We ran r2SCAN meta-GGA on CuAuZn4 (C2/m) and found that its quadrupole coupling size (Zn) is 12.1 MHz and its highest NQR line (Zn) is 3.61 MHz.
We ran r2SCAN meta-GGA on tetragonal RbLi2H3 (I4/mmm, #139) and found that its quadrupole coupling size (Li) is 0.041 MHz and its highest NQR line (Li) is 0.020 MHz.
When orthorhombic Nb2NiSi2 (Immm, #71) is calculated with r2SCAN meta-GGA, the quadrupole coupling size (Ni) is 14.2 MHz, the highest NQR line (Ni) is 7.23 MHz, the field gradient Vzz (Si) is 3.21 ×10²¹ V/m² and the field gradient's asymmetry (Si) is 0.11.
We ran r2SCAN meta-GGA on tetragonal SrAg9Al2 (I41/amd, #141) and found that its quadrupole coupling size (Al) is 3.91 MHz and its highest NQR line (Al) is 1.06 MHz.
When rhombohedral Ti6GaC (R-3, #148) is calculated with r2SCAN meta-GGA, the quadrupole coupling size (Ga) is 8.62 MHz, the highest NQR line (Ga) is 4.31 MHz, the field gradient Vzz (C) is 0.13 ×10²¹ V/m² and the field gradient's asymmetry (C) is 0.00.
When tetragonal CsBa2Fe2F11 (I4/mmm, #139) is calculated with r²SCAN+U, the quadrupole coupling size (Ba) is 8.95 MHz, the highest NQR line (Ba) is 4.48 MHz, the field gradient Vzz (Fe) is 1.88 ×10²¹ V/m² and the field gradient's asymmetry (Fe) is 0.00.
We ran r2SCAN meta-GGA on La3RuPd (P-1) and found that its quadrupole coupling size (Pd) is 146 MHz and its highest NQR line (Pd) is 39.8 MHz.
We ran r2SCAN meta-GGA on orthorhombic Zr3PdPt2In2Al (Amm2, #38) and found that its quadrupole coupling size (In) is 97.0 MHz, its highest NQR line (In) is 14.8 MHz, its field gradient Vzz (Al) is 0.47 ×10²¹ V/m², its field gradient's asymmetry (Al) is 0.48, its quadrupole coupling size (Al) is 1.66 MHz and its highest NQR line (Al) is 0.477 MHz.
When monoclinic NiAu6Zn2 (C2/m, #12) is calculated with r2SCAN meta-GGA, the quadrupole coupling size (Zn) is 1.29 MHz and the highest NQR line (Zn) is 0.360 MHz.
We ran r2SCAN meta-GGA on orthorhombic BaMgAuGa2 (Imm2, #44) and found that its quadrupole coupling size (Mg) is 0.731 MHz and its highest NQR line (Mg) is 0.216 MHz.
We ran r2SCAN meta-GGA on tetragonal TiTa2Sn (P4/mmm, #123) and found that its quadrupole coupling size (Ta) is 1571 MHz, its highest NQR line (Ta) is 332 MHz, its field gradient Vzz (Sn) is 1.88 ×10²¹ V/m² and its field gradient's asymmetry (Sn) is 0.00.
When K3Na3MgCl8 (R-3m) is calculated with r²SCAN+rVV10, the quadrupole coupling size (Na) is 0.985 MHz, the highest NQR line (Na) is 0.498 MHz, the field gradient Vzz (Mg) is 0.151 ×10²¹ V/m², the field gradient's asymmetry (Mg) is 0.00, the quadrupole coupling size (Mg) is 0.724 MHz and the highest NQR line (Mg) is 0.217 MHz.
We ran r²SCAN+rVV10 on monoclinic Cr2TaTe6 (C2/m, #12) and found that its quadrupole coupling size (Ta) is 1306 MHz and its highest NQR line (Ta) is 274 MHz.
We ran r2SCAN meta-GGA on tetragonal YFe2B2 (I4/mmm, #139) and found that its quadrupole coupling size (B) is 0.814 MHz and its highest NQR line (B) is 0.407 MHz.
When orthorhombic AlVO4 (aluminum orthovanadate) (Cmcm, #63) is calculated with r2SCAN meta-GGA, the quadrupole coupling size (V) is 2.87 MHz and the highest NQR line (V) is 0.616 MHz.
When Cs2NaLuBi2 (Ibam) is calculated with r²SCAN+rVV10, the quadrupole coupling size (Na) is 1.74 MHz, the highest NQR line (Na) is 0.992 MHz, the field gradient Vzz (Lu) is -9.69 ×10²¹ V/m², the field gradient's asymmetry (Lu) is 0.43, the quadrupole coupling size (Lu) is 818 MHz and the highest NQR line (Lu) is 172 MHz.